Computed values

We ran r2SCAN+rVV10 on AlEt3 adsorbed on bare monoclinic HfO2(001) (associative (non-dissociative) adsorption at 0.95 nm⁻²) (remark: the surface is metastable, as it has a lower form; at best metastable, as a reacted form is lower in r2SCAN+rVV10) and found that its slab deformation energy is 0.64 eV, its adsorbate preparation energy is 1.08 eV, its adsorbate-slab interaction energy, excluding deformation energies is -4.43 eV and its adsorption energy contribution from nonlocal vdW correlation is -0.68 eV.